When YTh₂TaO₈ (space group No. 13) is calculated with DFT-HSE06, the mean atomic volume is 13.7 Å³ per atom.

When RbNi₃Se₄ (space group No. 191) is calculated with DFT-r2SCAN, the density ρ is 4.70 g/cm³, the atomisation energy per atom is 3.65 eV per atom and the DOS at EF is 0.517 per eV per atom.

When CuGe₂P₃ (space group No. 9) is calculated with HSE06+D3, the theoretical smallest direct gap is 1.18 eV and the density ρ is 4.51 g/cm³. In the lab, CuGe2P3 (E1, F-43m) shows an optical gap of 0.9 eV (powder, 300 K, diffuse reflection). In the lab, CuGe2P3 (phase not stated) shows a density of 4.318 g/cm³.

We ran r2SCAN+rVV10 on Ba₃I₅Cl (space group No. 38) and found that its density ρ is 4.99 g/cm³, its energy above the convex hull of competing phases is 87 meV/atom and its atomisation energy per atom is 3.88 eV per atom.

When Na₃PbF₆ (space group No. 146) is calculated with rev-vdW-DF2, the ΔEf is -2.54 eV per atom.

We ran r2SCAN with independent particles and HSE06's gap, at 589 nm on Ba₂InAlO₅ (space group No. 194) and found that its birefringence Δn at 589 nm for a photon energy below the direct gap is 0.050 and its refractive index at 589 nm (for photon energies below the direct gap) is 1.88.

We ran r2SCAN+U on RaAgCoF₆ (space group No. 216) (remark: without LO-TO splitting) and found that its ω_max(Γ) is 580 cm⁻¹.

When Rb2SBr6 (space group Fm-3m) is calculated with G0W0 with spin-orbit coupling, the theoretical band-gap energy is 2.61 eV.

We ran DFT-r2SCAN on Cs₂S (space group No. 225) (temperature: 300) and found that its ratio of largest to smallest principal lattice thermal conductivity at room temperature from the phonon Boltzmann equation at the r²SCAN level is 1.00, its fractional contribution of intermode tunnelling to κph at room temperature from the phonon Boltzmann equation in r2SCAN is 5 % and its fractional four-phonon contribution to the inverse lifetime of heat-carrying phonons at room temperature from Boltzmann transport theory at the r2SCAN level is 22 %.

We ran r2SCAN+rVV10 on Li2F (space group R-3m) and found that its magnetic moment is 0.00 Bohr magnetons per atom.

We ran DFT-r2SCAN on CaZn5 (space group P6/mmm) and found that its ħω_p (r²SCAN) is 6.30 eV, its line resistivity at 8 nm linewidth and 300 K (square cross-section, r2SCAN) is 17.4 μΩ·cm, its r2SCAN electron-phonon resistivity at 77 K in the Ziman approximation is 2.24 μΩ·cm, its phonon-limited (1/ρ)(dρ/dT) at room temperature from r2SCAN is 0.35 % per K, its Drude momentum relaxation time at room temperature calculated with r²SCAN is 10.1 fs and its electrical resistivity anisotropy ratio (max/min) is 1.52.

When double perovskite Sr₂CrMoO₆ (space group No. 225) is calculated with DFT-r2SCAN, the density ρ is 5.83 g/cm³, the atomisation energy per atom is 5.75 eV per atom and the DOS at EF is 0.21 per eV per atom.

When CsRb₃NaH₅ (space group No. 129) is calculated with DFT-HSE06, the theoretical band-gap energy is 3.64 eV.

When MgZrN₂ (space group No. 141) is calculated with DFT-r2SCAN, the density ρ is 5.21 g/cm³, the energy above the convex hull of competing phases is -112 meV/atom and the atomisation energy per atom is 5.85 eV per atom.

When KLiMgS2 (space group I-4m2) is calculated with DD-r2SCANH, the theoretical band-gap energy is 5.53 eV.

We ran DFT-HSE06 on PON (space group No. 33) (remark: without LO-TO splitting) and found that its ω_max(Γ) is 1444 cm⁻¹.